DFT results

Crystal  Space group  Case  Method  Remark  Result
bare RuAl (110) substrate  -  F atom (bonded to Ta; F-Ta 1.87 Å) of intact adsorbed TaF5, coverage 1.00 × 10¹⁴ cm⁻²  PBEsol ΔSCF on r²SCAN+rVV10 geometries  its lab check passed, but had no case like this  core-level F 1s binding energy (from the Fermi level, calibrated to one measured line) 684.78 eV
N adlayer on the mixed Al/Co-terminated CoAl(110) surface  -  simulation cell of 0.91 nm² in the surface plane  rev-vdW-DF2  the surface itself rearranges  work function (11.0 per nm²) 4.62 eV; mean Bader charge per adsorbate (11.0 per nm²) -1.82 e; work function (13.2 per nm²) 4.55 eV; mean Bader charge per adsorbate (13.2 per nm²) -1.78 e
alpha-quartz SiO$_{2}$  P3$_{2}$21, no. 154  vanadium substitutional on Si, charge -1, spin 1, about C2 symmetry, nucleus: Si with 4 O at 1.61 to 1.62 Å, 4.39 Å from the atom with the most spin, mean of 2 alike  DD-PBE0 on HSE06 geometries  -  net spin on the atom (in its Voronoi cell) 0.000 electrons
gaseous HfCl(NMe2)3  -  name: chlorotris(dimethylamido)hafnium  binary-encounter-Bethe (BEB) theory on Hartree-Fock orbitals with an ωB97M-V threshold  not checked against measurements; Hartree-Fock's electronic state may differ from DFT's  total electron-impact ionization cross section at 10 eV 1.04 Å²; total electron-impact ionization cross section at 12 eV 2.18 Å²; total electron-impact ionization cross section at 15 eV 4.97 Å²; total electron-impact ionization cross section at 20 eV 11.4 Å²; total electron-impact ionization cross section at 30 eV 21.0 Å²; total electron-impact ionization cross section at 50 eV 29.0 Å²
H-elimination step cyclo[CH$_{2}$CH$_{2}$CH$_{2}$CH$_{2}$CH$_{2}$CH$_{2}$]* → cyclo[CH$_{2}$CH$_{2}$CH$_{2}$CH$_{2}$CH$_{2}$CH]* + H* on an Ir(211) slab  -  -  rev-vdW-DF2  -  C-H distance in the transition state (breaking bond) 1.50 Å; magnitude of the transition state's imaginary frequency (rigid slab) 769 cm-1; net Bader charge on the adsorbate in the transition state 0.08 e; zero-point correction to the forward barrier -0.10 eV
Mo(110) with 0.9 Cl per nm² on its terrace  -  etch step *Mo + *Cl → MoCl(g) (the Mo is an adatom, and takes Cl from the terrace), 1.12 nm² cell  RPBE//r²SCAN+rVV10  not checked against measurements; a higher saddle may lie on the way; the open-shell product is less sure  overall barrier (largest rise from any state to a later one, desorption included) 4.73 eV
an isolated pair of neutral Nb and Te atoms  -  lowest electronic state found, relative to the separate atoms  scalar-relativistic CCSD(T)  not checked against measurements  interaction energy (2.4 Å apart) -3.888 eV
amorphous HfO2 with 6.7 OH per nm²  -  reaction [C4H10O3P]* + Ru(tmm)(CO)3 → [C4H10O3P]Ru(tmm)(CO)2* + CO (Ru(tmm)(CO)3 = tricarbonyl(trimethylenemethane)ruthenium) at a full inhibitor layer of butylphosphonic acid (bound by BuPO3H2 + OH* → PC4H10O3* + H2O; 3.3 per nm²), less one molecule per cell,, 1.19 nm² cell  r²SCAN+rVV10  not checked against measurements; one patch of a glass that a learned potential made  reaction energy (from the separated reactants to the adsorbed products) 0.65 eV
(100) slab in vacuum with 9 cation layers cleaved from bulk rock-salt GaN (space group Fm-3m)  -  pristine surface  r²SCAN+rVV10  not checked against measurements  surface stress along the cell's 2.98 Å edge (positive if tensile) 4.12 N/m; surface stress perpendicular to the cell's 2.98 Å edge (positive if tensile) 4.11 N/m; magnitude of the shear surface stress along the cell's 2.98 Å edge 0.00 N/m
bare Ru(0001)  -  reaction Ru(dmbd)(CO)3 → C9H9O3Ru* + H* (by C-H scission; Ru(dmbd)(CO)3 = tricarbonyl(2,3-dimethylbutadiene)ruthenium) at a full inhibitor layer of butanethiol (bound by BuSH → C4H9S* + ½ H2; 5.7 per nm²), 1.57 nm² cell, gas at 10 Pa  transition-state theory on rev-vdW-DF2//r²SCAN+rVV10  not checked against measurements; a structure isn't fully relaxed; from a constrained structure, not a true saddle; the final products' energy is unknown; with estimated vibrations  log10 of the net rate per site in s⁻¹, ignoring competing reactions (150 °C) -82.6; log10 of the net rate per site in s⁻¹, ignoring competing reactions (250 °C) -67.4; log10 of the net rate per site in s⁻¹, ignoring competing reactions (350 °C) -57.0
amorphous phase of In-Ga-Zn-O with 1:3:6 cation stoichiometry  -  O atom (bonded to 1 Ga and 3 Zn; 3.28 Å from the defect) at an O vacancy (charge +2; the missing O was bonded to 1 Ga and 3 Zn; nearest metals Ga at 2.1 Å, Zn at 2.4 Å, Zn at 2.4 Å, Zn at 2.6 Å and Zn at 2.9 Å)  r2SCAN meta-GGA  not checked against measurements; a learned potential made the glass; includes a lasting rearrangement of the glass; without the cell's charged background, about 0.2 eV higher per unit of positive charge; with the core hole its sign may differ  initial-state O 1s binding-energy shift (relative to its element's mean in the defect-free film) 0.04 eV; initial-state O 1s binding-energy shift (relative to the same atom without the defect) -0.09 eV
indium zinc oxide (amorphous, 1 In per 3 Zn)  -  Zn atom (neighbours O at 1.92, 1.94 and 2.09 Å; H at 1.76 Å; nearest metal Zn at 2.95 Å; 1.76 Å from the defect) at an O vacancy holding two H (charge +2; as one H on metal and a hydroxyl; the missing O was bonded to 3 In and 1 Zn; nearest metals Zn at 2.1 Å, In at 2.1 Å, In at 2.2 Å, In at 2.7 Å and Zn at 2.8 Å)  HSE06 on r²SCAN geometries  such values missed their lab check; a learned potential made the glass  quadrupole coupling C_Q of ⁶⁷Zn 24.9 MHz; field-gradient asymmetry η 0.77